DFT results

formula, symmetry, theory, result
HfSc3Rb3Se8, "R-3m, #166", r2SCAN+rVV10, r.m.s. amplitude of thermal vibration of Se along the c-axis at T = 298 K 0.097 angstrom; root-mean-square displacement of selenium perpendicular to the c axis at 298 K 0.092 angstrom
CrCuSrS3, "P21/m, #11", r2SCAN, "RMS atomic displacement (Cr, a axis, 298 K) 0.078 angstrom; rms displacement of Cr along the b axis at 298 K 0.072 angstrom; r.m.s. amplitude of thermal vibration of Cr along the c-axis at T = 298 K 0.080 angstrom; RMS atomic displacement (S, a axis, 298 K) 0.090 angstrom; rms displacement of S along the b axis at 298 K 0.081 angstrom; r.m.s. amplitude of thermal vibration of S along the c-axis at T = 298 K 0.084 angstrom"
Y2Ag2SeS3, Cm, r2SCAN, "RMS atomic displacement (Se, a axis, 298 K) 0.082 angstrom; rms displacement of Se along the b axis at 298 K 0.113 angstrom; r.m.s. amplitude of thermal vibration of Se along the c-axis at T = 298 K 0.097 angstrom; RMS atomic displacement (S, a axis, 298 K) 0.102 angstrom; rms displacement of S along the b axis at 298 K 0.095 angstrom; r.m.s. amplitude of thermal vibration of S along the c-axis at T = 298 K 0.098 angstrom"
NaFeMo2O8 (sodium iron double molybdate), "C2/c, #15", r2SCAN+U, "RMS atomic displacement (Mo, a axis, 298 K) 0.086 angstrom; rms displacement of Mo along the b axis at 298 K 0.090 angstrom; r.m.s. amplitude of thermal vibration of Mo along the c-axis at T = 298 K 0.106 angstrom; RMS atomic displacement (O, a axis, 298 K) 0.129 angstrom; rms displacement of O along the b axis at 298 K 0.126 angstrom; r.m.s. amplitude of thermal vibration of O along the c-axis at T = 298 K 0.136 angstrom"
NaBO2 (sodium metaborate), "R-3c, #167", r2SCAN, r.m.s. amplitude of thermal vibration of Na along the c-axis at T = 298 K 0.126 angstrom; root-mean-square displacement of sodium perpendicular to the c axis at 298 K 0.124 angstrom; r.m.s. amplitude of thermal vibration of B along the c-axis at T = 298 K 0.112 angstrom; root-mean-square displacement of boron perpendicular to the c axis at 298 K 0.091 angstrom; r.m.s. amplitude of thermal vibration of O along the c-axis at T = 298 K 0.144 angstrom; root-mean-square displacement of oxygen perpendicular to the c axis at 298 K 0.100 angstrom
SiSeS, "P21/c, #14", r2SCAN+rVV10, "RMS atomic displacement (Si, a axis, 298 K) 0.154 angstrom; rms displacement of Si along the b axis at 298 K 0.136 angstrom; r.m.s. amplitude of thermal vibration of Si along the c-axis at T = 298 K 0.112 angstrom; RMS atomic displacement (Se, a axis, 298 K) 0.174 angstrom; rms displacement of Se along the b axis at 298 K 0.150 angstrom; r.m.s. amplitude of thermal vibration of Se along the c-axis at T = 298 K 0.116 angstrom"
Li2U3O15P2, "I41/amd, #141", r2SCAN, r.m.s. amplitude of thermal vibration of Li along the c-axis at T = 298 K 0.134 angstrom; root-mean-square displacement of lithium perpendicular to the c axis at 298 K 0.156 angstrom; r.m.s. amplitude of thermal vibration of U along the c-axis at T = 298 K 0.079 angstrom; root-mean-square displacement of uranium perpendicular to the c axis at 298 K 0.082 angstrom; r.m.s. amplitude of thermal vibration of P along the c-axis at T = 298 K 0.079 angstrom; root-mean-square displacement of phosphorus perpendicular to the c axis at 298 K 0.082 angstrom
HgCu2GeTeS3, "Cm, #8", r2SCAN, "RMS atomic displacement (Cu, a axis, 298 K) 0.132 angstrom; rms displacement of Cu along the b axis at 298 K 0.133 angstrom; r.m.s. amplitude of thermal vibration of Cu along the c-axis at T = 298 K 0.134 angstrom; RMS atomic displacement (Hg, a axis, 298 K) 0.129 angstrom; rms displacement of Hg along the b axis at 298 K 0.173 angstrom; r.m.s. amplitude of thermal vibration of Hg along the c-axis at T = 298 K 0.140 angstrom"
Sr3Al2As4, C2/c, r2SCAN+rVV10, "RMS atomic displacement (As, a axis, 298 K) 0.091 angstrom; rms displacement of As along the b axis at 298 K 0.084 angstrom; r.m.s. amplitude of thermal vibration of As along the c-axis at T = 298 K 0.102 angstrom"
CuNd3SiS7, "P63, #173", r2SCAN, r.m.s. amplitude of thermal vibration of Nd along the c-axis at T = 298 K 0.086 angstrom; root-mean-square displacement of neodymium perpendicular to the c axis at 298 K 0.082 angstrom; r.m.s. amplitude of thermal vibration of Cu along the c-axis at T = 298 K 0.129 angstrom; root-mean-square displacement of copper perpendicular to the c axis at 298 K 0.090 angstrom; r.m.s. amplitude of thermal vibration of Si along the c-axis at T = 298 K 0.074 angstrom; root-mean-square displacement of silicon perpendicular to the c axis at 298 K 0.084 angstrom
Y4O4S3, "Amm2, #38", r2SCAN, "RMS atomic displacement (Y, a axis, 298 K) 0.071 angstrom; rms displacement of Y along the b axis at 298 K 0.066 angstrom; r.m.s. amplitude of thermal vibration of Y along the c-axis at T = 298 K 0.075 angstrom; RMS atomic displacement (O, a axis, 298 K) 0.072 angstrom; rms displacement of O along the b axis at 298 K 0.070 angstrom; r.m.s. amplitude of thermal vibration of O along the c-axis at T = 298 K 0.088 angstrom"
MnMgAg2O4, "P2/m, #10", r2SCAN+U, "RMS atomic displacement (Mn, a axis, 298 K) 0.060 angstrom; rms displacement of Mn along the b axis at 298 K 0.059 angstrom; r.m.s. amplitude of thermal vibration of Mn along the c-axis at T = 298 K 0.066 angstrom; RMS atomic displacement (O, a axis, 298 K) 0.074 angstrom; rms displacement of O along the b axis at 298 K 0.074 angstrom; r.m.s. amplitude of thermal vibration of O along the c-axis at T = 298 K 0.075 angstrom"
VN (vanadium(III) nitride), "I41md, #109", r2SCAN, r.m.s. amplitude of thermal vibration of V along the c-axis at T = 298 K 0.041 angstrom; root-mean-square displacement of vanadium perpendicular to the c axis at 298 K 0.040 angstrom; r.m.s. amplitude of thermal vibration of N along the c-axis at T = 298 K 0.054 angstrom; root-mean-square displacement of nitrogen perpendicular to the c axis at 298 K 0.052 angstrom
Ti2MnBa3O9, "P63mc, #186", r2SCAN+U, r.m.s. amplitude of thermal vibration of Ba along the c-axis at T = 298 K 0.079 angstrom; root-mean-square displacement of barium perpendicular to the c axis at 298 K 0.072 angstrom; r.m.s. amplitude of thermal vibration of Mn along the c-axis at T = 298 K 0.054 angstrom; root-mean-square displacement of manganese perpendicular to the c axis at 298 K 0.061 angstrom; r.m.s. amplitude of thermal vibration of Ti along the c-axis at T = 298 K 0.058 angstrom; root-mean-square displacement of titanium perpendicular to the c axis at 298 K 0.061 angstrom
CdInPS, R3m, r2SCAN+rVV10, r.m.s. amplitude of thermal vibration of Cd along the c-axis at T = 298 K 0.118 angstrom; root-mean-square displacement of cadmium perpendicular to the c axis at 298 K 0.133 angstrom; r.m.s. amplitude of thermal vibration of In along the c-axis at T = 298 K 0.111 angstrom; root-mean-square displacement of indium perpendicular to the c axis at 298 K 0.108 angstrom; r.m.s. amplitude of thermal vibration of P along the c-axis at T = 298 K 0.107 angstrom; root-mean-square displacement of phosphorus perpendicular to the c axis at 298 K 0.102 angstrom
KZn4B3O9, "P2/c, #13", r2SCAN, "RMS atomic displacement (K, a axis, 298 K) 0.214 angstrom; rms displacement of K along the b axis at 298 K 0.205 angstrom; r.m.s. amplitude of thermal vibration of K along the c-axis at T = 298 K 0.167 angstrom; RMS atomic displacement (Zn, a axis, 298 K) 0.110 angstrom; rms displacement of Zn along the b axis at 298 K 0.090 angstrom; r.m.s. amplitude of thermal vibration of Zn along the c-axis at T = 298 K 0.114 angstrom"
CoBa3Sb2O9, "P-3m1, #164", r2SCAN+U, r.m.s. amplitude of thermal vibration of O along the c-axis at T = 298 K 0.087 angstrom; root-mean-square displacement of oxygen perpendicular to the c axis at 298 K 0.087 angstrom
PdMg2Sr, "Cmcm, #63", r2SCAN, "RMS atomic displacement (Pd, a axis, 298 K) 0.107 angstrom; rms displacement of Pd along the b axis at 298 K 0.123 angstrom; r.m.s. amplitude of thermal vibration of Pd along the c-axis at T = 298 K 0.114 angstrom"
IrAgCl2F4, "C2/m, #12", r2SCAN, "RMS atomic displacement (Cl, a axis, 298 K) 0.124 angstrom; rms displacement of Cl along the b axis at 298 K 0.159 angstrom; r.m.s. amplitude of thermal vibration of Cl along the c-axis at T = 298 K 0.152 angstrom; RMS atomic displacement (F, a axis, 298 K) 0.158 angstrom; rms displacement of F along the b axis at 298 K 0.181 angstrom; r.m.s. amplitude of thermal vibration of F along the c-axis at T = 298 K 0.181 angstrom"
CaAlSiO4(OH), P212121, r2SCAN, "RMS atomic displacement (H, a axis, 298 K) 0.129 angstrom; rms displacement of H along the b axis at 298 K 0.107 angstrom; r.m.s. amplitude of thermal vibration of H along the c-axis at T = 298 K 0.128 angstrom; RMS atomic displacement (Si, a axis, 298 K) 0.056 angstrom; rms displacement of Si along the b axis at 298 K 0.058 angstrom; r.m.s. amplitude of thermal vibration of Si along the c-axis at T = 298 K 0.054 angstrom"
Os2SrP2, "I4/mmm, #139", r2SCAN, r.m.s. amplitude of thermal vibration of Sr along the c-axis at T = 298 K 0.089 angstrom; root-mean-square displacement of strontium perpendicular to the c axis at 298 K 0.103 angstrom; r.m.s. amplitude of thermal vibration of Os along the c-axis at T = 298 K 0.099 angstrom; root-mean-square displacement of osmium perpendicular to the c axis at 298 K 0.056 angstrom; r.m.s. amplitude of thermal vibration of P along the c-axis at T = 298 K 0.085 angstrom; root-mean-square displacement of phosphorus perpendicular to the c axis at 298 K 0.074 angstrom
AgCsBr2, "Cmcm, #63", r2SCAN+rVV10, "RMS atomic displacement (Br, a axis, 298 K) 0.170 angstrom; rms displacement of Br along the b axis at 298 K 0.167 angstrom; r.m.s. amplitude of thermal vibration of Br along the c-axis at T = 298 K 0.157 angstrom"
Mn3Ni2O8, "C2/m, #12", r2SCAN+U, "RMS atomic displacement (Ni, a axis, 298 K) 0.067 angstrom; rms displacement of Ni along the b axis at 298 K 0.060 angstrom; r.m.s. amplitude of thermal vibration of Ni along the c-axis at T = 298 K 0.071 angstrom; RMS atomic displacement (Mn, a axis, 298 K) 0.063 angstrom; rms displacement of Mn along the b axis at 298 K 0.052 angstrom; r.m.s. amplitude of thermal vibration of Mn along the c-axis at T = 298 K 0.053 angstrom"
Y2Te5O13, "P-1, #2", r2SCAN+rVV10, "RMS atomic displacement (Y, a axis, 298 K) 0.071 angstrom; rms displacement of Y along the b axis at 298 K 0.087 angstrom; r.m.s. amplitude of thermal vibration of Y along the c-axis at T = 298 K 0.084 angstrom; RMS atomic displacement (Te, a axis, 298 K) 0.085 angstrom; rms displacement of Te along the b axis at 298 K 0.082 angstrom; r.m.s. amplitude of thermal vibration of Te along the c-axis at T = 298 K 0.085 angstrom"
Sr2MnTiO6, P4/mmm, r2SCAN+U, r.m.s. amplitude of thermal vibration of O along the c-axis at T = 298 K 0.084 angstrom; root-mean-square displacement of oxygen perpendicular to the c axis at 298 K 0.084 angstrom
MgBa2S3, "Pnma, #62", r2SCAN+rVV10, "RMS atomic displacement (Ba, a axis, 298 K) 0.101 angstrom; rms displacement of Ba along the b axis at 298 K 0.093 angstrom; r.m.s. amplitude of thermal vibration of Ba along the c-axis at T = 298 K 0.099 angstrom; RMS atomic displacement (Mg, a axis, 298 K) 0.096 angstrom; rms displacement of Mg along the b axis at 298 K 0.097 angstrom; r.m.s. amplitude of thermal vibration of Mg along the c-axis at T = 298 K 0.102 angstrom"
chalcopyrite silver gallium ditelluride, -, r2SCAN+rVV10, r.m.s. amplitude of thermal vibration of Ag along the c-axis at T = 298 K 0.171 angstrom; root-mean-square displacement of silver perpendicular to the c axis at 298 K 0.171 angstrom; r.m.s. amplitude of thermal vibration of Ga along the c-axis at T = 298 K 0.120 angstrom; root-mean-square displacement of gallium perpendicular to the c axis at 298 K 0.124 angstrom; r.m.s. amplitude of thermal vibration of Te along the c-axis at T = 298 K 0.131 angstrom; root-mean-square displacement of tellurium perpendicular to the c axis at 298 K 0.122 angstrom
ordered CaTe0.2Se0.8, "I4/m, #87", r2SCAN+rVV10, r.m.s. amplitude of thermal vibration of Ca along the c-axis at T = 298 K 0.100 angstrom; root-mean-square displacement of calcium perpendicular to the c axis at 298 K 0.099 angstrom; r.m.s. amplitude of thermal vibration of Te along the c-axis at T = 298 K 0.085 angstrom; root-mean-square displacement of tellurium perpendicular to the c axis at 298 K 0.092 angstrom; r.m.s. amplitude of thermal vibration of Se along the c-axis at T = 298 K 0.094 angstrom; root-mean-square displacement of selenium perpendicular to the c axis at 298 K 0.092 angstrom
Ag5(PO4)Se, P4/nmm, r2SCAN, r.m.s. amplitude of thermal vibration of Se along the c-axis at T = 298 K 0.099 angstrom; root-mean-square displacement of selenium perpendicular to the c axis at 298 K 0.111 angstrom
PdCa2O4, "Pbam, #55", r2SCAN, "RMS atomic displacement (Ca, a axis, 298 K) 0.072 angstrom; rms displacement of Ca along the b axis at 298 K 0.088 angstrom; r.m.s. amplitude of thermal vibration of Ca along the c-axis at T = 298 K 0.065 angstrom; RMS atomic displacement (Pd, a axis, 298 K) 0.058 angstrom; rms displacement of Pd along the b axis at 298 K 0.057 angstrom; r.m.s. amplitude of thermal vibration of Pd along the c-axis at T = 298 K 0.051 angstrom"
Be3ZnO4, "I-42m, #121", r2SCAN, r.m.s. amplitude of thermal vibration of Zn along the c-axis at T = 298 K 0.069 angstrom; root-mean-square displacement of zinc perpendicular to the c axis at 298 K 0.064 angstrom; r.m.s. amplitude of thermal vibration of Be along the c-axis at T = 298 K 0.069 angstrom; root-mean-square displacement of beryllium perpendicular to the c axis at 298 K 0.069 angstrom; r.m.s. amplitude of thermal vibration of O along the c-axis at T = 298 K 0.063 angstrom; root-mean-square displacement of oxygen perpendicular to the c axis at 298 K 0.061 angstrom
SnZnAg2Te4, "I-42m, #121", r2SCAN+rVV10, r.m.s. amplitude of thermal vibration of Te along the c-axis at T = 298 K 0.127 angstrom; root-mean-square displacement of tellurium perpendicular to the c axis at 298 K 0.139 angstrom